Calculated properties

Compound; Case; Method; Wiberg index of the scissile Ge–Sn bond to the leaving group; Intrinsic atomic orbital (IAO) charge on the Ge center [e]; IAO partial charge of the leaving tin atom [e]; WBI(Ge–O, new bond)
first intermediate in the aqueous oxidation of the Ge-Sn bond of GeF3-SnH3 (a cluster model of GeSn) by HO2⁻; "3 further explicit waters, etchant at 1 mol/L, multistep oxidation; at this point: adduct"; ωB97M-V/SMD//B3LYP-D4; 0.84; 1.33; 0.63; 0.32